Relaxed structures from a DFT study of W on Si's site at the Si core of the Lomer edge dislocation in SiC (F-43m)

They can include metastable forms and reference structures, such as a clean host or a free molecule. Learned potentials proposed many of the starting structures, and made any amorphous part.

The defect in the dipole's cell (C280Si279W, charge -2, net moment 2 μB), relaxed in r2SCAN:
560
Lattice="15.3561 -15.482 -1.5404 15.3562 15.482 1.5401 0 0 12.3218" pbc="T T T"
Si 15.311 -13.822 0
C 13.914 -12.652 0.001
C 16.964 -12.727 0.001
Si 15.751 -9.396 0.001
Si 18.831 -9.441 0.002
Si 12.739 -9.318 0
Si 9.729 -9.207 0.001
C 20.436 -8.357 0
C 14.277 -8.264 0.001
C 17.315 -8.304 0.002
C 8.187 -8.194 0.001
C 11.271 -8.207 0
Si 6.648 -5.16 0.001
Si 9.728 -5.158 0
Si 12.737 -5.066 0
Si 15.736 -4.987 0.001
Si 18.825 -4.951 0.002
Si 21.965 -4.886 0.002
Si 25.116 -4.884 0.001
C 8.187 -4.176 0
C 5.173 -4.062 0.002
C 11.195 -4.053 -0.001
C 14.167 -3.905 0.001
C 17.219 -3.861 0.001
C 20.341 -3.794 0.002
C 26.743 -3.791 0
C 23.541 -3.695 0.001
Si 7.015 -1.053 -0.001
Si 9.332 -1.02 -0.006
Si 4.146 -0.698 0.013
Si 12.203 -0.669 0
Si 1.112 -0.588 0.001
Si 15.255 -0.581 0
Si 18.357 -0.519 0.002
Si 28.726 -0.518 0
Si 21.548 -0.371 0.002
Si 25.532 -0.369 0.001
C 5.817 0.318 0.072
C 15.064 -14.907 1.541
Si 14.075 -11.564 1.541
Si 17.124 -11.632 1.541
C 18.758 -10.56 1.543
C 15.664 -10.489 1.541
C 12.677 -10.374 1.541
Si 8.188 -7.182 1.541
Si 11.274 -7.185 1.54
Si 14.29 -7.193 1.541
Si 17.328 -7.19 1.542
Si 20.437 -7.204 1.542
Si 23.542 -7.206 1.541
C 6.641 -6.176 1.541
C 9.735 -6.175 1.54
C 12.778 -6.115 1.54
C 15.789 -6.081 1.542
C 18.87 -6.078 1.542
C 21.989 -6.039 1.542
Si 8.192 -3.174 1.541
Si 5.244 -3.021 1.543
Si 11.126 -3.007 1.538
Si 14.045 -2.818 1.541
Si 17.1 -2.757 1.542
Si 20.255 -2.667 1.543
Si 26.825 -2.667 1.54
Si 23.537 -2.537 1.542
C 6.771 -2.059 1.548
C 9.6 -2.039 1.535
C 3.912 -1.776 1.55
C 12.449 -1.755 1.539
C 15.471 -1.67 1.54
C 18.565 -1.614 1.542
C 28.522 -1.612 1.541
C 21.774 -1.482 1.542
C 25.311 -1.48 1.541
Si 10.151 1.439 1.538
Si 3.038 1.59 1.54
Si 13.333 1.599 1.538
Si 16.417 1.661 1.54
Si 19.435 1.756 1.541
Si 27.648 1.758 1.541
Si 22.252 2.082 1.542
Si 24.831 2.084 1.541
C 8.204 2.415 1.533
C 4.764 2.654 1.549
C 11.604 2.66 1.537
C 14.766 2.76 1.538
C 17.816 2.831 1.539
C 20.7 3.047 1.542
C 26.385 3.048 1.54
C 23.542 3.321 1.541
Si 6.628 5.939 1.539
Si 9.764 5.955 1.545
Si 12.905 6.043 1.54
Si 15.982 6.085 1.54
Si 18.992 6.161 1.541
Si 22.001 6.274 1.541
C 8.191 7.11 1.541
C 11.305 7.138 1.543
C 14.419 7.181 1.54
C 17.454 7.218 1.541
C 20.46 7.275 1.541
Si 18.991 10.408 1.542
Si 12.905 10.533 1.541
Si 15.992 10.49 1.541
C 14.511 11.621 1.541
C 17.559 11.57 1.542
Si 6.199 1.426 1.558
Si 15.313 -13.821 3.081
C 13.916 -12.652 3.081
C 16.968 -12.726 3.081
Si 15.75 -9.396 3.081
Si 18.83 -9.442 3.082
Si 12.739 -9.318 3.081
Si 9.729 -9.207 3.081
C 20.433 -8.356 3.082
C 14.277 -8.263 3.081
C 17.314 -8.304 3.082
C 8.188 -8.195 3.081
C 11.271 -8.207 3.08
Si 6.65 -5.161 3.081
Si 9.73 -5.159 3.081
Si 12.738 -5.066 3.08
Si 15.736 -4.987 3.082
Si 18.825 -4.951 3.083
Si 21.965 -4.886 3.082
Si 25.116 -4.884 3.081
C 8.19 -4.178 3.081
C 5.176 -4.063 3.083
C 11.197 -4.053 3.079
C 14.167 -3.905 3.081
C 17.219 -3.861 3.082
C 20.342 -3.794 3.082
C 26.744 -3.79 3.081
C 23.541 -3.695 3.082
Si 7.037 -1.039 3.083
Si 9.338 -1.031 3.079
Si 4.169 -0.684 3.084
Si 12.203 -0.672 3.08
Si 1.12 -0.586 3.081
Si 15.254 -0.582 3.081
Si 18.356 -0.519 3.082
Si 28.729 -0.517 3.081
Si 21.548 -0.371 3.082
Si 25.532 -0.369 3.081
C 5.89 0.371 3.097
C 10.483 0.38 3.079
C 2.793 0.51 3.082
C 13.582 0.517 3.078
C 16.668 0.577 3.08
C 19.761 0.673 3.081
C 27.325 0.674 3.081
C 22.723 1.067 3.082
C 24.362 1.069 3.081
Si 8.189 3.582 3.079
Si 4.905 3.764 3.085
Si 11.47 3.766 3.078
Si 14.607 3.852 3.079
Si 17.654 3.916 3.08
Si 20.606 4.097 3.082
Si 26.478 4.1 3.081
Si 23.542 4.286 3.081
C 6.595 4.78 3.08
C 9.781 4.786 3.079
C 12.972 4.925 3.078
C 16.066 4.994 3.079
C 19.053 5.108 3.081
C 22.012 5.269 3.081
C 25.073 5.269 3.081
Si 11.295 8.284 3.082
Si 14.402 8.29 3.08
Si 17.44 8.285 3.081
Si 20.457 8.295 3.081
C 9.742 9.446 3.081
C 12.863 9.41 3.081
C 15.94 9.399 3.081
C 18.951 9.362 3.082
Si 14.628 12.722 3.081
Si 17.679 12.651 3.085
C 16.258 13.807 3.082
C 15.064 -14.907 4.621
Si 14.075 -11.564 4.621
Si 17.124 -11.632 4.622
C 18.759 -10.561 4.622
C 15.664 -10.489 4.622
C 12.677 -10.374 4.621
Si 8.189 -7.182 4.621
Si 11.275 -7.185 4.621
Si 14.29 -7.193 4.621
Si 17.328 -7.191 4.622
Si 20.437 -7.204 4.623
Si 23.543 -7.207 4.621
C 6.642 -6.177 4.621
C 9.737 -6.176 4.621
C 12.778 -6.115 4.621
C 15.79 -6.082 4.622
C 18.87 -6.078 4.623
C 21.989 -6.039 4.622
Si 8.19 -3.172 4.621
Si 5.248 -3.019 4.621
Si 11.128 -3.01 4.62
Si 14.046 -2.818 4.622
Si 17.1 -2.757 4.623
Si 20.255 -2.667 4.623
Si 26.826 -2.667 4.621
Si 23.537 -2.538 4.622
C 6.77 -2.052 4.62
C 9.604 -2.044 4.62
C 3.924 -1.766 4.621
C 12.449 -1.756 4.62
C 15.47 -1.67 4.621
C 18.565 -1.613 4.622
C 28.524 -1.612 4.621
C 21.774 -1.482 4.623
C 25.312 -1.48 4.621
Si 6.234 1.436 4.622
Si 10.146 1.437 4.62
Si 3.047 1.595 4.622
Si 13.33 1.599 4.619
Si 16.416 1.661 4.62
Si 19.434 1.756 4.621
Si 27.649 1.758 4.621
Si 22.252 2.082 4.622
Si 24.831 2.084 4.621
C 8.187 2.411 4.62
C 4.777 2.654 4.622
C 11.598 2.659 4.618
C 14.764 2.76 4.619
C 17.814 2.831 4.62
C 20.7 3.047 4.622
C 26.386 3.048 4.621
C 23.542 3.321 4.622
Si 6.623 5.942 4.622
Si 9.753 5.945 4.62
Si 12.9 6.04 4.619
Si 15.979 6.084 4.62
Si 18.991 6.161 4.621
Si 22.001 6.274 4.622
C 8.187 7.109 4.621
C 11.299 7.132 4.619
C 14.415 7.179 4.619
C 17.453 7.217 4.621
C 20.46 7.274 4.621
Si 18.992 10.408 4.622
Si 12.905 10.533 4.621
Si 15.993 10.49 4.622
C 14.512 11.621 4.621
C 17.56 11.569 4.624
C 5.889 0.371 6.148
Si 15.311 -13.822 6.162
C 13.915 -12.652 6.162
C 16.965 -12.727 6.162
Si 15.751 -9.396 6.162
Si 18.831 -9.442 6.162
Si 12.74 -9.318 6.161
Si 9.73 -9.207 6.162
C 20.436 -8.357 6.163
C 14.277 -8.264 6.161
C 17.315 -8.305 6.162
C 8.188 -8.195 6.162
C 11.271 -8.207 6.161
Si 6.65 -5.161 6.161
Si 9.73 -5.159 6.161
Si 12.738 -5.066 6.162
Si 15.737 -4.987 6.163
Si 18.825 -4.952 6.163
Si 21.966 -4.886 6.163
Si 25.116 -4.884 6.161
C 8.19 -4.178 6.16
C 5.176 -4.063 6.159
C 11.197 -4.054 6.162
C 14.168 -3.905 6.162
C 17.219 -3.861 6.162
C 20.342 -3.794 6.163
C 26.744 -3.791 6.161
C 23.542 -3.695 6.162
Si 7.037 -1.039 6.158
Si 9.338 -1.031 6.161
Si 4.17 -0.684 6.159
Si 12.203 -0.672 6.161
Si 1.12 -0.586 6.162
Si 15.254 -0.582 6.161
Si 18.356 -0.519 6.163
Si 28.729 -0.517 6.161
Si 21.548 -0.371 6.163
Si 25.532 -0.369 6.162
C 10.482 0.38 6.16
C 2.793 0.51 6.162
C 13.582 0.517 6.159
C 16.668 0.577 6.16
C 19.761 0.673 6.161
C 27.325 0.674 6.162
C 22.724 1.067 6.163
C 24.362 1.069 6.162
Si 8.192 3.582 6.162
Si 4.906 3.764 6.16
Si 11.47 3.766 6.159
Si 14.607 3.852 6.159
Si 17.654 3.916 6.16
Si 20.606 4.097 6.162
Si 26.478 4.1 6.161
Si 23.542 4.286 6.162
C 6.596 4.779 6.162
C 9.782 4.787 6.159
C 12.972 4.925 6.158
C 16.066 4.994 6.159
C 19.053 5.108 6.161
C 22.012 5.269 6.162
C 25.073 5.269 6.161
Si 11.295 8.283 6.158
Si 14.402 8.29 6.159
Si 17.44 8.284 6.161
Si 20.458 8.295 6.161
C 9.742 9.446 6.16
C 12.863 9.41 6.159
C 15.94 9.397 6.16
C 18.952 9.361 6.161
Si 14.63 12.723 6.161
Si 17.684 12.655 6.161
C 16.262 13.809 6.161
C 15.057 -14.909 7.702
Si 14.075 -11.564 7.702
Si 17.124 -11.634 7.703
C 18.76 -10.559 7.7
C 15.665 -10.49 7.702
C 12.677 -10.374 7.702
Si 8.188 -7.182 7.702
Si 11.275 -7.185 7.702
Si 14.29 -7.193 7.702
Si 17.329 -7.192 7.703
Si 20.438 -7.205 7.703
Si 23.544 -7.207 7.701
C 6.641 -6.176 7.701
C 9.736 -6.175 7.701
C 12.778 -6.116 7.702
C 15.79 -6.082 7.703
C 18.87 -6.078 7.703
C 21.99 -6.039 7.702
Si 8.192 -3.174 7.7
Si 5.244 -3.021 7.699
Si 11.126 -3.008 7.703
Si 14.045 -2.818 7.702
Si 17.1 -2.757 7.703
Si 20.255 -2.667 7.704
Si 26.826 -2.667 7.701
Si 23.537 -2.538 7.703
C 6.771 -2.06 7.692
C 9.601 -2.04 7.705
C 3.913 -1.775 7.692
C 12.449 -1.755 7.702
C 15.47 -1.67 7.702
C 18.565 -1.614 7.703
C 28.522 -1.612 7.701
C 21.774 -1.482 7.703
C 25.312 -1.48 7.702
Si 6.205 1.426 7.686
Si 10.149 1.44 7.701
Si 3.039 1.591 7.703
Si 13.332 1.599 7.7
Si 16.417 1.661 7.701
Si 19.435 1.756 7.702
Si 27.648 1.758 7.702
Si 22.252 2.083 7.703
Si 24.831 2.084 7.702
C 8.207 2.414 7.704
C 4.767 2.653 7.696
C 11.603 2.661 7.699
C 14.766 2.76 7.699
C 17.815 2.831 7.7
C 20.7 3.047 7.703
C 26.385 3.048 7.701
C 23.542 3.321 7.702
Si 6.628 5.939 7.704
Si 9.763 5.956 7.695
Si 12.905 6.042 7.697
Si 15.981 6.084 7.7
Si 18.992 6.161 7.702
Si 22.002 6.274 7.702
C 8.191 7.11 7.701
C 11.305 7.138 7.696
C 14.418 7.181 7.699
C 17.454 7.218 7.701
C 20.461 7.275 7.702
Si 18.992 10.407 7.7
Si 12.905 10.533 7.7
Si 15.993 10.489 7.699
C 14.512 11.621 7.701
C 17.56 11.569 7.699
Si 15.307 -13.823 9.241
C 13.912 -12.652 9.242
C 16.958 -12.73 9.242
Si 15.751 -9.396 9.242
Si 18.833 -9.444 9.243
Si 12.74 -9.318 9.242
Si 9.729 -9.207 9.242
C 20.437 -8.359 9.243
C 14.278 -8.264 9.242
C 17.316 -8.306 9.243
C 8.188 -8.194 9.242
C 11.271 -8.207 9.242
Si 6.648 -5.16 9.241
Si 9.728 -5.158 9.242
Si 12.737 -5.066 9.242
Si 15.736 -4.987 9.243
Si 18.825 -4.952 9.243
Si 21.966 -4.886 9.243
Si 25.116 -4.884 9.242
C 8.187 -4.176 9.241
C 5.173 -4.063 9.24
C 11.196 -4.053 9.242
C 14.167 -3.905 9.242
C 17.219 -3.861 9.243
C 20.342 -3.794 9.243
C 26.744 -3.791 9.241
C 23.542 -3.695 9.242
Si 7.017 -1.05 9.24
Si 9.332 -1.02 9.245
Si 4.148 -0.697 9.23
Si 12.202 -0.669 9.241
Si 1.113 -0.588 9.241
Si 15.255 -0.581 9.242
Si 18.357 -0.519 9.243
Si 28.726 -0.518 9.242
Si 21.548 -0.371 9.243
Si 25.532 -0.369 9.242
C 5.824 0.323 9.175
C 10.488 0.385 9.243
C 2.777 0.504 9.241
C 13.585 0.518 9.24
C 16.67 0.576 9.241
C 19.762 0.673 9.242
C 27.323 0.674 9.242
C 22.724 1.067 9.243
C 24.361 1.069 9.242
Si 8.248 3.603 9.236
Si 4.905 3.752 9.24
Si 11.488 3.771 9.239
Si 14.614 3.853 9.24
Si 17.657 3.916 9.241
Si 20.607 4.097 9.243
Si 26.478 4.1 9.242
Si 23.542 4.286 9.242
C 6.61 4.771 9.246
C 9.808 4.81 9.232
C 12.983 4.93 9.237
C 16.071 4.996 9.24
C 19.055 5.108 9.242
C 22.013 5.269 9.243
C 25.073 5.27 9.242
Si 11.297 8.284 9.239
Si 14.403 8.291 9.239
Si 17.441 8.285 9.241
Si 20.458 8.295 9.242
C 9.743 9.446 9.241
C 12.864 9.41 9.24
C 15.941 9.399 9.24
C 18.952 9.362 9.241
Si 14.628 12.722 9.241
Si 17.679 12.652 9.237
C 16.258 13.807 9.241
C 15.057 -14.909 10.782
Si 14.074 -11.564 10.782
Si 17.124 -11.634 10.781
C 18.759 -10.558 10.786
C 15.665 -10.49 10.783
C 12.677 -10.374 10.782
Si 8.188 -7.182 10.782
Si 11.274 -7.185 10.782
Si 14.29 -7.193 10.782
Si 17.329 -7.192 10.783
Si 20.438 -7.205 10.783
Si 23.544 -7.207 10.782
C 6.64 -6.175 10.782
C 9.735 -6.175 10.782
C 12.778 -6.116 10.782
C 15.79 -6.082 10.783
C 18.87 -6.078 10.783
C 21.99 -6.039 10.783
Si 8.186 -3.173 10.781
Si 5.237 -3.023 10.781
Si 11.123 -3.007 10.781
Si 14.044 -2.817 10.782
Si 17.099 -2.757 10.783
Si 20.255 -2.667 10.784
Si 26.825 -2.667 10.782
Si 23.537 -2.538 10.783
C 6.759 -2.061 10.78
C 9.595 -2.039 10.781
C 3.913 -1.77 10.782
C 12.447 -1.754 10.781
C 15.47 -1.67 10.782
C 18.565 -1.614 10.783
C 28.521 -1.613 10.782
C 21.774 -1.482 10.783
C 25.311 -1.481 10.782
W 6.447 1.469 10.79
Si 10.188 1.473 10.779
Si 3.035 1.584 10.783
Si 13.345 1.604 10.78
Si 16.422 1.662 10.781
Si 19.437 1.756 10.782
Si 27.647 1.758 10.782
Si 22.252 2.082 10.783
Si 24.831 2.084 10.782
C 8.399 2.464 10.779
C 4.727 2.653 10.784
C 11.644 2.666 10.779
C 14.779 2.761 10.779
C 17.82 2.831 10.781
C 20.701 3.047 10.783
C 26.384 3.049 10.782
C 23.542 3.321 10.783
Si 6.629 5.938 10.782
Si 9.767 5.956 10.781
Si 12.907 6.043 10.78
Si 15.983 6.085 10.78
Si 18.992 6.162 10.782
Si 22.001 6.274 10.783
C 8.192 7.109 10.782
C 11.307 7.138 10.78
C 14.42 7.181 10.78
C 17.455 7.219 10.782
C 20.461 7.275 10.782
Si 18.991 10.408 10.781
Si 12.905 10.532 10.781
Si 15.992 10.49 10.781
C 14.511 11.621 10.781
C 17.559 11.57 10.781
C 10.487 0.385 12.316
C 2.776 0.503 12.325
C 13.585 0.517 12.319
C 16.67 0.576 12.321
C 19.762 0.673 12.322
C 27.323 0.674 12.323
C 22.723 1.067 12.323
C 24.361 1.068 12.323
Si 8.249 3.606 12.326
Si 4.904 3.753 12.326
Si 11.489 3.771 12.32
Si 14.614 3.853 12.32
Si 17.657 3.916 12.321
Si 20.607 4.097 12.323
Si 26.478 4.1 12.322
Si 23.542 4.286 12.323
C 6.609 4.771 12.318
C 9.809 4.809 12.329
C 12.984 4.93 12.321
C 16.071 4.996 12.321
C 19.055 5.108 12.323
C 22.013 5.269 12.323
C 25.073 5.27 12.322
Si 11.297 8.284 12.322
Si 14.403 8.291 12.321
Si 17.441 8.285 12.322
Si 20.457 8.296 12.323
C 9.743 9.446 12.322
C 12.864 9.41 12.322
C 15.941 9.399 12.322
C 18.951 9.363 12.322
Si 14.627 12.722 12.322
Si 17.678 12.654 12.322
C 16.255 13.806 12.322
